Simulation summary

Sr2ZnGe2Si (P63/mmc) by HSE06 → calculated band gap 0.0 eV
PdF3 (P321) by HSE06 → calculated band gap 0.2 eV
orthorhombic Ba2BeSb2 (Ibam) by HSE06 → calculated band gap 0.9 eV
monoclinic CsPdPaSe3 (P21/m) by HSE06 → calculated band gap 0.3 eV
hexagonal LiGdSn (P63mc) by r2SCAN → calculated band gap 0.0 eV
triclinic Li6Ac2O5(O2) (P-1) by HSE06 → calculated band gap 5.1 eV
hexagonal YbPdPb (P-62m) by HSE06 → calculated band gap 0.0 eV
MoRh2Ir (Cmcm) by r2SCAN → calculated band gap 0.0 eV
tetragonal Li2YPuF8 (I-4) by HSE06 → calculated band gap 3.7 eV
rhombohedral Na4Ce3InS8 (R-3m) by r2SCAN → calculated band gap 0.0 eV
monoclinic BiMgCrO5 (P21/c) by HSE06 → calculated band gap 1.8 eV
cubic BaSrCaSeO6 (F-43m) by HSE06 → calculated band gap 4.5 eV
monoclinic LaAm5N6 (C2/m) by HSE06 → calculated band gap 0.0 eV
tetragonal LiTaO3 (P4mm) by r2SCAN → calculated band gap 2.8 eV [experiment: LiTaO3 (R3c): band gap = 4.7 eV]
tetragonal CoGaWO6 (P42nm) by HSE06 → calculated band gap 2.9 eV
orthorhombic Li2FeGeO4 (Pmn21) by HSE06 → calculated band gap 2.8 eV
RbNaUBr6 (P-31c) by HSE06 → calculated band gap 3.2 eV
orthorhombic HfVCr (Imma) by r2SCAN → calculated band gap 0.0 eV
rhombohedral Ge3As2Se6 (R-3m) by GW (G0W0@r2SCAN) → calculated band gap 0.5 eV
Pt2SbTe2 (P63/mmc) by HSE06 → calculated band gap 0.0 eV
orthorhombic Zn3Sn2O7 (Cmc21) by HSE06 → calculated band gap 3.0 eV
tetragonal RbIBr (I4/mmm) by HSE06 → calculated band gap 2.8 eV
MoSb2Se (P21/c) by HSE06 → calculated band gap 0.0 eV
Rb5AsSe4Cl2 (Amm2) by HSE06 → calculated band gap 2.4 eV